Formula & Symmetry & Case & Theory & Calculated band gap of the band structure used (negative for band overlap) [eV] \\
\hline
CsScSe$_2$ & R$\bar{3}$m & temperature: 600, doping: 21 & r2SCAN's bands with HSE06's correction to the gap (without spin-orbit coupling) & 2.21 \\